Relaxed structures from a DFT study of the aqueous cleavage of the Si-O bond of Si(C6H5)(OH)2-OSiH3 (a cluster model of a low-k film or a silane's monolayer) by HF; 3 further explicit waters

They can include metastable forms and fragments. Learned potentials proposed many of the starting structures.

The reactants' complex (6 C, 1 F, 17 H, 6 O and 2 Si atoms, singlet), relaxed in B3LYP-D4 in a continuum of water:
32
pbc="F F F"
O 0.411 0.948 2.621
Si 0.907 1.265 1.101
O 2.369 0.569 0.76
C -0.261 0.641 -0.193
C 0.188 0.271 -1.476
C -0.713 -0.145 -2.46
C -2.083 -0.191 -2.18
C -2.549 0.175 -0.911
C -1.643 0.585 0.074
O 1.062 2.89 1.043
Si 0.931 4.26 0.139
F -0.037 -1.564 3.159
O 0.342 -2.972 1.319
O 2.437 -2.07 -0.033
O -1.801 -3.038 -0.269
H 0.237 -0.001 2.858
H 3.15 0.826 1.275
H 1.254 0.306 -1.713
H -0.347 -0.432 -3.449
H -2.789 -0.514 -2.949
H -3.618 0.139 -0.688
H -2.021 0.863 1.061
H 2.19 4.488 -0.611
H -0.197 4.132 -0.815
H 0.687 5.395 1.058
H 0.143 -2.241 2.256
H 1.123 -2.638 0.784
H -2 -2.163 -0.647
H 2.268 -2.086 -0.987
H 2.469 -1.114 0.202
H -1.661 -3.613 -1.039
H -0.45 -2.974 0.709

The products' complex (6 C, 1 F, 17 H, 6 O and 2 Si atoms, singlet), relaxed in B3LYP-D4 in a continuum of water:
32
pbc="F F F"
O -1.386 -1.617 0.825
Si -0.129 -1.63 -0.201
O -0.438 -0.868 -1.62
C 1.385 -0.984 0.628
C 1.406 -0.695 2.007
C 2.547 -0.156 2.607
C 3.686 0.106 1.837
C 3.683 -0.175 0.466
C 2.542 -0.716 -0.132
O -0.425 1.737 -1.102
Si 0.886 2.612 -0.582
F 0.118 -3.163 -0.669
O -2.959 -1.228 -2.756
O -3.694 -0.725 -0.204
O -2.757 1.843 0.138
H -2.288 -1.35 0.5
H -0.417 0.127 -1.553
H 0.52 -0.888 2.617
H 2.548 0.065 3.678
H 4.576 0.533 2.306
H 4.57 0.031 -0.138
H 2.552 -0.921 -1.206
H 0.591 4.067 -0.654
H 1.249 2.27 0.814
H 1.998 2.281 -1.497
H -1.299 1.816 -0.612
H -2.015 -1.171 -2.482
H -3.077 -2.138 -3.069
H -4.568 -1.041 0.072
H -3.595 -0.954 -1.165
H -3.16 0.945 0.057
H -2.65 1.987 1.091

An intermediate (6 C, 1 F, 17 H, 6 O and 2 Si atoms, singlet), relaxed in B3LYP-D4 in a continuum of water:
32
pbc="F F F"
O 2.652 -0.449 -0.062
Si 1.271 -1.318 -0.53
O 1.18 -2.992 -0.409
C -0.183 -0.323 -1.176
C -1.504 -0.781 -1.02
C -2.59 -0.044 -1.506
C -2.374 1.185 -2.142
C -1.066 1.664 -2.297
C 0.014 0.91 -1.825
O 0.674 -1.224 1.171
Si 0.565 -2.415 2.305
F 1.955 -1.478 -2.142
O 0.137 1.104 1.979
O 2.291 2.043 0.965
O -2.004 2.189 1.016
H 3.281 -0.353 -0.793
H 1.489 -3.457 -1.2
H -1.694 -1.73 -0.509
H -3.608 -0.423 -1.382
H -3.22 1.767 -2.517
H -0.89 2.624 -2.788
H 1.028 1.297 -1.962
H -0.491 -3.408 1.987
H 1.853 -3.123 2.51
H 0.196 -1.747 3.58
H 0.286 0.131 1.637
H -0.706 1.5 1.565
H 0.956 1.614 1.635
H 2.98 2.245 1.617
H 2.529 1.154 0.59
H -2.234 1.854 0.13
H -2.774 1.984 1.57

An intermediate (6 C, 1 F, 17 H, 6 O and 2 Si atoms, singlet), relaxed in B3LYP-D4 in a continuum of water:
32
pbc="F F F"
O 2.662 -0.39 -0.134
Si 1.339 -1.277 -0.663
O 1.25 -2.921 -0.411
C -0.177 -0.322 -1.182
C -1.47 -0.847 -1.007
C -2.599 -0.138 -1.43
C -2.453 1.124 -2.021
C -1.174 1.666 -2.192
C -0.048 0.944 -1.782
O 0.729 -1.212 1.189
Si 0.56 -2.508 2.248
F 1.975 -1.444 -2.24
O 0.16 1.047 2.096
O 2.289 2.18 0.843
O -2.258 1.965 1.222
H 3.329 -0.265 -0.827
H 1.549 -3.469 -1.151
H -1.604 -1.825 -0.536
H -3.596 -0.566 -1.295
H -3.335 1.682 -2.348
H -1.054 2.652 -2.648
H 0.944 1.379 -1.932
H -0.511 -3.423 1.804
H 1.844 -3.221 2.408
H 0.173 -1.889 3.538
H 0.463 -0.26 1.557
H -0.698 1.398 1.749
H 0.874 1.609 1.704
H 3.02 2.411 1.435
H 2.507 1.282 0.5
H -2.293 2.934 1.211
H -2.397 1.704 0.294
